At the MACE-MPA-0 (machine-learned potential) level, a neutral copper vacancy (4-fold site) in Cu7BiO12 (space group Im-3) (vs. pure elements, 40 atoms/cell) shows a defect formation energy of 3.81 eV.
According to r2SCAN+SOC, a neutral lanthanum antisite on the ruthenium site (site 1 of 3) in La2Ru3RhGe4 (space group P-4m2) (vs. pure elements, 30 atoms/cell) (remark: doubtful: it includes the strain energy of another functional's geometry) has a defect formation energy of 2.92 eV.